Simulation summary

1. BaMn2F6 (P-31m), spins parallel: PBEsol+SOC magnetization M 1.11 μ_B/atom
2. Nb2Au4Cd3 intermetallic (P-3m1): DFT (PBEsol) mean density of states in a window of roughly ±0.2 eV centred on EF 0.600 states/eV per atom, Hill shear modulus 33.59 GPa, Hill-averaged Young's modulus 93.47 GPa, elastic stiffness coefficient c11 233.2 GPa, elastic stiffness coefficient c12 122.3 GPa, elastic stiffness coefficient c13 95.58 GPa
3. ordered Ba0.5Ca1.5Rh3Cu (R3m), -3.6% strain along the [0001] axis, no transverse cell relaxation: r2SCAN+SOC mean density of states in a window of roughly ±0.4 eV centred on EF 0.818 states/eV per atom
4. cesium germanium bromide (P4/mmm): revM11 calculated electronic band gap 5.61 eV
5. ordered Cd0.75Zn0.25Se0.25Te0.75 (P3m1): PET-OMat-S (machine-learned potential) elastic stiffness coefficient c44 13.26 GPa, Poisson's ratio (Hill) 0.324, polycrystalline longitudinal sound velocity 3.271 km s⁻¹, transverse elastic wave velocity in the polycrystal 1.668 km s⁻¹, Debye temperature ΘD from the average sound velocity 173.5 K
6. NbZn2Co intermetallic (P4/mmm): r2SCAN meta-GGA V/N 13.8 Å^3/atom
7. ordered ScNb3As0.5P1.5 (Amm2): PET-OMAD-S (machine-learned potential) heat of formation -0.87 eV atom⁻¹
8. CN (Pnnm): HSE03 calculated lowest direct bandgap 5.843 eV